Simulation summary

Crystal  System  Theory  Remark  200 °C forward rate constant per site at unit coverages, log10(k/s⁻¹)  300 °C forward rate constant per site at unit coverages, log10(k/s⁻¹)  400 °C forward rate constant per site at unit coverages, log10(k/s⁻¹)
reaction RhCp(CO)2* + O* → RhCp(CO)* + CO2* on Rh(211) precovered with 7.9 O per nm²  A = 1.78 nm²  harmonic transition-state theory on r²SCAN+rVV10//rev-vdW-DF2  the same calculation in rev-vdW-DF2 missed its lab check on clean surfaces' barriers; the layer rearranges into a higher form than its reference, and a lower one may exist; an adsorbate's ring lies on the surface, and has nearly left its metal; the barrier may be too low, as DFT didn't follow the whole path; the slab's lower magnetic state isn't used; may be too fast, as any rise to the separated fragments isn't counted  -6.7  -3.2  -0.7